Calculated properties

We ran r2SCAN on monoclinic Ba₂Bi₂O₅ (P2₁/c, monoclinic) and found that its formation energy is -2.09 eV/atom.